Formula	System	Theory	Remark	Gain of s electrons in the atom's sphere (relative to the same atom without the defect)
amorphous InGaZnO4 (cooled at 270 K/ps)	In atom (with a share of the trapped electrons; neighbours O at 2.09, 2.16, 2.18 and 2.19 Å; nearest metal Ga at 2.88 Å; 1.9 Å from the defect) at an O vacancy (charge 0; the missing O was bonded to 2 In, 1 Ga and 1 Zn; nearest metals Ga at 1.6 Å, In at 1.9 Å, Zn at 2.0 Å, In at 2.3 Å and In at 3.6 Å)	DFT (r2SCAN)	a learned potential made the glass	0.07
a-InGaZnO (In:Ga:Zn = 4:2:3)	In atom (with a share of the trapped electrons; neighbours O at 2.06, 2.11, 2.22 and 2.36 Å; nearest metal In at 2.72 Å; 3.79 Å from the defect) at interstitial H (charge -1; as a hydroxyl; nearest metals Zn at 2.4 Å, Ga at 2.5 Å, Zn at 3.0 Å, In at 3.2 Å and Ga at 3.3 Å)	DFT (r2SCAN)	a learned potential made the glass; it may ionize in a larger cell; metals trap two of the electrons, and in HSE06 such forms are almost never as stable as charge +1; includes a lasting rearrangement of the glass	0.10
amorphous In-Zn-O with In:Zn = 1:3	In atom (with a share of the trapped electrons; neighbours O at 2.08, 2.12, 2.22 and 2.33 Å; nearest metal In at 2.79 Å; 2.96 Å from the defect) at interstitial H (charge -1; as a hydroxyl; nearest metals Zn at 2.4 Å, Zn at 2.5 Å, Zn at 2.6 Å, Zn at 2.6 Å and Zn at 2.7 Å)	DFT (r2SCAN)	a learned potential made the glass; it may ionize in a larger cell; metals trap two of the electrons, and in HSE06 such forms are almost never as stable as charge +1	0.10
Ga2O3 in the amorphous phase	Ga atom (with a share of the trapped electrons; neighbours O at 1.90, 1.95 and 2.06 Å; nearest metal Ga at 2.63 Å; 1.64 Å from the defect) at an O vacancy (charge 0; the missing O was bonded to 2 Ga; nearest metals Ga at 1.3 Å, Ga at 1.6 Å, Ga at 3.0 Å, Ga at 3.5 Å and Ga at 3.7 Å)	DFT (r2SCAN)	a learned potential made the glass; includes a lasting rearrangement of the glass	0.09
a-InGaZnO (In:Ga:Zn = 1:1:4)	Zn atom (with a share of the trapped electrons; neighbours O at 1.92, 1.98 and 2.05 Å; nearest metal In at 2.58 Å; 2.47 Å from the defect) at interstitial H (charge -1; as a hydroxyl; nearest metals Zn at 2.4 Å, Zn at 2.5 Å, Ga at 2.5 Å, Ga at 2.8 Å and In at 3.2 Å)	DFT (r2SCAN)	a learned potential made the glass; it may ionize in a larger cell; metals trap two of the electrons, and in HSE06 such forms are almost never as stable as charge +1; includes a lasting rearrangement of the glass	0.06
a-InGaZnO (In:Ga:Zn = 5:1:6)	In atom (with a share of the trapped electrons; neighbours O at 2.15, 2.19, 2.30 and 2.46 Å; nearest metal Zn at 2.64 Å; 4.89 Å from the defect) at interstitial H (charge -1; as a hydroxyl; nearest metals Zn at 2.1 Å, In at 2.4 Å, Zn at 2.5 Å, Zn at 2.6 Å and Zn at 2.9 Å)	DFT (r2SCAN)	a learned potential made the glass; the structure isn't a minimum in HSE06; it may ionize in a larger cell; metals trap two of the electrons, and in HSE06 such forms are almost never as stable as charge +1; includes a lasting rearrangement of the glass	0.18
In2O3 in the amorphous phase	In atom (with a share of the trapped electrons; neighbours O at 2.07, 2.08 and 2.16 Å; nearest metal In at 3.05 Å; 1.76 Å from the defect) at an O vacancy (charge 0; the missing O was bonded to 4 In; nearest metals In at 1.8 Å, In at 2.2 Å, In at 2.9 Å, In at 3.0 Å and In at 3.1 Å)	DFT (r2SCAN)	a learned potential made the glass; it may ionize in a larger cell; includes a lasting rearrangement of the glass	0.16
a-InGaZnO (In:Ga:Zn = 2:1:2)	Ga atom (with a share of the trapped electrons; neighbours O at 1.87, 1.92 and 2.12 Å; nearest metal In at 2.72 Å; 1.56 Å from the defect) at an O vacancy holding one H (charge -1; as H on metal; the missing O was bonded to 3 In and 1 Ga; nearest metals Ga at 1.6 Å, In at 2.2 Å, In at 2.4 Å, In at 2.5 Å and Ga at 3.4 Å)	DFT (r2SCAN)	a learned potential made the glass; it may ionize in a larger cell; metals trap two of the electrons, and in HSE06 such forms are almost never as stable as charge +1; includes a lasting rearrangement of the glass	0.23
a-InGaZnO (In:Ga:Zn = 1:2:1)	In atom (with a share of the trapped electrons; neighbours O at 2.19, 2.25, 2.25, 2.28 and 2.31 Å; nearest metal Ga at 2.76 Å; 1.67 Å from the defect) at an O vacancy (charge 0; the missing O was bonded to 1 In, 2 Ga and 1 Zn; nearest metals Ga at 1.6 Å, In at 1.7 Å, Ga at 2.5 Å, Zn at 2.6 Å and In at 3.8 Å)	DFT (r2SCAN)	a learned potential made the glass	0.08
a-InGaZnO (In:Ga:Zn = 2:1:1)	Zn atom (with a share of the trapped electrons; neighbours O at 1.88 and 2.03 Å; H at 1.76 Å; nearest metal In at 2.68 Å; 1.47 Å from the defect) at an O vacancy holding one H (charge -1; as H on metal; the missing O was bonded to 2 In and 2 Zn; nearest metals Zn at 1.5 Å, In at 2.1 Å, In at 2.2 Å, Zn at 2.4 Å and In at 3.4 Å)	DFT (r2SCAN)	a learned potential made the glass; it may ionize in a larger cell; metals trap two of the electrons, and in HSE06 such forms are almost never as stable as charge +1	0.08
a-InGaZnO (In:Ga:Zn = 1:3:2)	Zn atom (with a share of the trapped electrons; neighbours O at 1.93, 2.00 and 2.07 Å; nearest metal Ga at 2.33 Å; 2.52 Å from the defect) at interstitial H (charge -1; as a hydroxyl; nearest metals Ga at 2.5 Å, Zn at 2.5 Å, Ga at 2.6 Å, In at 3.0 Å and Zn at 3.4 Å)	DFT (r2SCAN)	a learned potential made the glass; metals trap two of the electrons, and in HSE06 such forms are almost never as stable as charge +1	0.06
amorphous In-Ga-O with In:Ga = 3:1	In atom (with a share of the trapped electrons; neighbours O at 2.11, 2.16 and 2.19 Å; nearest metal In at 2.77 Å; 4.14 Å from the defect) at interstitial H (charge -1; as a hydroxyl; nearest metals In at 2.4 Å, In at 2.5 Å, In at 2.6 Å, Ga at 2.9 Å and In at 2.9 Å)	DFT (r2SCAN)	a learned potential made the glass; it may ionize in a larger cell; metals trap two of the electrons, and in HSE06 such forms are almost never as stable as charge +1	0.27
a-InGaZnO (In:Ga:Zn = 3:2:1)	In atom (with a share of the trapped electrons; neighbours O at 2.11, 2.12, 2.23 and 2.63 Å; nearest metal In at 2.86 Å; 2.5 Å from the defect) at an O vacancy holding one H (charge -1; as H on metal; the missing O was bonded to 2 In and 1 Zn; nearest metals In at 2.0 Å, Zn at 2.3 Å, In at 2.5 Å, Ga at 2.8 Å and Ga at 3.4 Å)	DFT (r2SCAN)	a learned potential made the glass; it may ionize in a larger cell; metals trap two of the electrons, and in HSE06 such forms are almost never as stable as charge +1	0.18